First-principles data

compound & case & functional & remark & NQCC C_Q for ¹⁷O [MHz] & η (EFG) \\
\hline
melt-quenched amorphous InGaZnO$_{4}$ (quench rate 3 K/ps) & O atom (bonded to 1 In, 1 Ga and 2 Zn; 3.11 Å from the defect) at interstitial H (charge +1; as a hydroxyl; nearest metals In at 2.6 Å, Zn at 2.6 Å, In at 2.6 Å, Ga at 2.7 Å and Zn at 2.9 Å) & r²SCAN & such values missed their lab check; a learned potential made the glass; includes a lasting rearrangement of the glass & 2.08 & 0.19 \\